DFT results

Task: estimate the r2SCAN result for the (1 0 0) SnCdNa₂S₄ surface in I4̄, #82.
Answer: ionization energy 6.12 eV

Task: estimate the r2SCAN result for the (01-12) surface of Ba3ZnNb2O9 in P-3m1.
Answer: ionization energy 5.70 eV

Task: estimate the r2SCAN+rVV10 result for the (1 0 0) Th₂K₂Se₅ surface in Cmce, #64.
Answer: ionization energy 3.12 eV

Q: What does r2SCAN+rVV10 give for the (0 1 0) Al₂ZnGeN₄ surface in Pmn2₁, #31?
A: The ionization energy is 5.52 eV.